Simulation summary

NiCo3Fe4 [P4/mmm]
functional: MACE-MPA-0 (machine-learned potential)
bulk modulus K: 197 GPa

CdZnCl4, sheet
functional: MACE-MPA-0 (machine-learned potential)
remark: without LO-TO splitting
highest optical phonon frequency at Γ: 233 cm-1